Computed values

Compound, Symmetry, Case, Theory, Remark, Surface energy σ [J m⁻²]
Si5C, Imm2, "(100) slab, 7.1 Å thick film", DFT-PBE, doubtful: it includes the strain energy of another functional's geometry, 1.29